Computed values

[transition-state theory on optB88-vdW//r2SCAN+rVV10 (no better than guessing on published processes)] uncovered W(110) vs. NH2/NH-terminated amorphous Si3N4 (4.3 and 4.3 per nm² respectively), initial uptake of HfCl4 after the inhibitor benzenethiol (100 Pa; a full layer wherever it stays), P_prec = 10 Pa (remark: r2SCAN+rVV10 missed its lab check on sticking probabilities; first steps on ideal surfaces, not a film's selectivity; one patch of a glass that a learned potential made; the limits are for a further step that takes 1 s or no time; the slab has a lower form; this approach missed its lab check on selectivity; uptake on Si3N4 may be too high; uptake on W(110) may be too high): lower bound on log10(r_uptake on W(110) / r_uptake on Si3N4) at 150 °C = -6.9, lower bound on log10(r_uptake on W(110) / r_uptake on Si3N4) at 250 °C = -9.0, lower bound on log10(r_uptake on W(110) / r_uptake on Si3N4) at 350 °C = 4.8, upper limit of log10 of the uptake rate on W(110) over that on Si3N4 at 150 °C = 0.0, upper limit of log10 of the uptake rate on W(110) over that on Si3N4 at 250 °C = 0.0, upper limit of log10 of the uptake rate on W(110) over that on Si3N4 at 350 °C = 15.2